[LDA] Al2Cu4TiSc [Fddd]: density of states within about 0.4 eV of the Fermi level = 0.336 states/eV per atom
[HSE03] CuZr2Te4 [Fd-3m], neutral antisite Zr on the Cu sublattice (ZrCu), 28-atom cell: density of states within about 0.4 eV of the Fermi level = 0.546 states/eV per atom